DFT results

crystal & case & theory & remark & result \\
\hline
reaction PO(OH)$_{2}$(g) + e⁻ → PO(OH)⁺(g) + OH⁻(g) + e⁻ & - & ωB97M-V//ωB97X-D3(BJ) & not checked against measurements & thermochemical threshold at 0 K 11.52 eV \\
sapphire (Al$_{2}$O$_{3}$) & Zr substitutional on Al, charge -1, spin 1, about C3 symmetry, nucleus: Zr with 6 O at 2.12 to 2.23 Å, part of the defect and with the most spin & hybrid DFT (HSE06) & hardly checked against measurements for such a metal; much of the isotropic part may be the PAW potential's error; the isotropic part is numerically unsure by about 3 MHz; the orbital term is left out, and may be large; the isotropic part lacks core polarization & ⁹¹Zr isotropic hyperfine coupling constant 124 MHz \\
Sn on the Al site at the (101)[010] symmetric tilt grain boundary in θ-CuAl$_{2}$ & one solute atom per 0.92 nm² & DFT (r2SCAN) & not checked against measurements; a lower structure of the clean boundary exists & Rice-Wang ΔW$_{sep}$ per solute, no solute migration to a better surface site after cleavage (< 0 embrittling) -0.47 eV; ΔW$_{sep}$ (solute at its as-cleaved surface site) -0.08 J m⁻²; ΔE$_{seg}$,surf vs substitutional site in bulk CuAl$_{2}$, as-cleaved solute position, negative if bound -0.84 eV \\
CHCHCHCH* on N/Ti-terminated TiN(100) & - & rev-vdW-DF2 & this method missed its lab check & formation energy with CH$_{4}$(g) and H$_{2}$(g) as reference states 5.72 eV \\
I41/amd TiO$_{2}$ (anatase) as a freestanding (101) slab 4 cation layers thick & bare & r2SCAN+rVV10 & this method missed its lab check & Δd_1,2/d$_{bulk}$ (cation layers counted from the surface, average of both surfaces) 0.0 %; Δd_2,3/d$_{bulk}$ (cation layers counted from the surface, average of both surfaces) -0.6 % \\
HNEt2 adsorbed on bare RuAl(110) & coverage 1.00 per nm², intact & r2SCAN+rVV10 & this method missed its lab check & energy of adsorption, negative when adsorption is favorable -1.50 eV \\
monoclinic HfO$_{2}$ & Na hopping between interstitial positions, path: the lowest for long-range travel within one plane, charge +1 & DFT (PBEsol) & a rival form or path lies close; not checked against measurements & minimum eigenvalue of ΔP$_{ij}$ = P$_{ij}$(saddle) − ⟨P$_{ij}$(ground state)⟩, averaged over orientations, P being the elastic dipole tensor (positive for expansion) -4.4 eV; ΔP$_{2}$ (ΔP$_{1}$ ≤ ΔP$_{2}$ ≤ ΔP$_{3}$), principal values of the saddle-point elastic dipole minus the orientation-averaged ground-state dipole, positive = expansive 8.7 eV; maximum eigenvalue of the elastic dipole difference P$_{saddle}$ − ⟨P$_{gs}$⟩, with ⟨ ⟩ the average over orientations (positive = expansive) 12.7 eV \\
amorphous In-Ga-Zn oxide (In:Ga:Zn = 1:4:1) & nearest metal to an H on metal at interstitial H (charge -1) & HSE06 ΔSCF on r2SCAN geometries & not checked against measurements; a learned potential made the glass; without the cell's charged background, about 0.2 eV higher per unit of positive charge; some sites include a lasting rearrangement of the glass; most sites probably have a lower form & mean Ga 2p core-level binding-energy shift over 6 Ga sites (relative to the Ga mean in the defect-free film) -0.40 eV; lowest Ga 2p chemical shift from the mean gallium binding energy in the defect-free film (6 sites where the atom is gallium) -0.73 eV; maximum ΔE$_{B}$(Ga 2p) over 6 Ga-occupied sites, referenced to the mean for Ga in the defect-free film -0.20 eV \\
a-InGaZnO$_{4}$ (cooling rate 3 K/ps) & O atom (neighbours In at 2.09 Å (which has 4 O), In at 2.16 Å (6 O), In at 2.17 Å (6 O), In at 2.39 Å (6 O)), defect-free, quenched sample 3 & LAK ΔSCF on r2SCAN geometries & not checked against measurements; a learned potential made the glass & O 1s core-level shift (CLS) from the mean O binding energy in the pristine film -0.43 eV \\
the reaction CH3N(CH2)CHCHN(CH3)CH3* → CH3N(CH2)CHCHN(CH2)CH3* + H* on Ni-terminated δ-Ni2Si(100) (axes b < a < c) & - & r2SCAN+rVV10//rev-vdW-DF2 & not checked against measurements & ΔE of reaction with adsorbates at infinite separation 0.00 eV \\
gas-phase reaction Te(tBu)Cl → TeCl + tBu & - & PBE0-D3(BJ) & - & interatomic distance from tellurium to the carbon atom of the leaving ligand in the reactant 2.180 Å; total bond order to the leaving ligand (Wiberg-Mayer analysis) 0.89; inverse compliance constant of the breaking bond 168 N/m; net charge on the dissociating ligand in the undissociated reactant from Bader analysis -0.10 e; electronic bond dissociation energy without fragment relaxation 253 kJ/mol \\
non-crystalline Si$_{3}$N$_{4}$ with 4.3 surface NH$_{2}$ and 4.3 surface NH per square nanometer & reaction N-H* + Ru(tmm)(CO)3 → N-Ru(CO)3(tmm·H)* (Ru(tmm)(CO)3 = tricarbonyl(trimethylenemethane)ruthenium) at a full inhibitor layer of methanesulfonic acid (bound by MeSO3H + NH2* → CH3SO3* + NH3; 3.4 per nm²), 1.16 nm² cell, gas at 10 Pa & transition-state theory on ωB97M-V//r2SCAN+rVV10 & not checked against measurements; a higher saddle may lie on the way; from a constrained structure, not a true saddle; its edge-sharing tetrahedra may be unusually reactive; one patch of a glass that a learned potential made; the product can fall back, so it assumes a further step that takes 1 s; the slab has a lower form; the true top may be higher; with estimated vibrations & log10(net TOF / s⁻¹) at 150 °C, without competing reactions -27.9; log10(net TOF / s⁻¹) at 250 °C, without competing reactions -22.7; log10(net TOF / s⁻¹) at 350 °C, without competing reactions -19.8 \\
NiAl(110) with 9.7 fluorine atoms per square nanometre on the terrace & etch step *AlF2 + *F → AlF3(g) (the Al is an adatom, and takes F from the terrace), 0.92 nm² cell & r2SCAN+rVV10 & other bonds change too & ΔZPE from the path's initial state to the transition state -0.01 eV; ΔE$_{ZPE}$ for the reaction to the separated products -0.03 eV \\
gas-phase reaction AlH2(NEt2) → AlH + HNEt2 & - & transition-state theory on ωB97M-V//PBE0-D3(BJ) & not checked against measurements; the program warned about an electronic state & log10 of the high-pressure-limit rate constant in s⁻¹ at 200 °C -18.2; log10 of the high-pressure-limit rate constant in s⁻¹ at 300 °C -12.6; log10 of the high-pressure-limit rate constant in s⁻¹ at 400 °C -8.7 \\
amorphous 1:2:1 indium-gallium-zinc oxide & In atom (bonded to 6 O; 3.52 Å from the defect) at an O vacancy holding one H (charge -1; as H on metal; the missing O was bonded to 1 In, 1 Ga and 1 Zn; nearest metals In at 2.0 Å, Zn at 2.1 Å, Ga at 2.6 Å, Ga at 3.2 Å and Zn at 3.5 Å) & LAK on r2SCAN geometries & such values missed their lab check, which had only other elements; a learned potential made the glass; metals trap two of the electrons, and in HSE06 such forms are almost never as stable as charge +1; includes a lasting rearrangement of the glass; the sign means little, as η is near 1 & ¹¹⁵In NQCC (C_Q) -138 MHz \\
an N dangling bond (backed by two Si and one Ga) near the interface of Si3N4 on the polar faces of GaN & 1.1 Å into the amorphous Si3N4 from interface 1, the Ga face, (0001), of GaN against Si3N4, total charge 0, reaction: N-H → bare N + H on a nearby anion & DFT (r2SCAN) & one path at one site in one model; not checked against measurements & ΔE‡ (forward) 2.29 eV; backward barrier 2.09 eV; reaction energy, ΔE 0.20 eV \\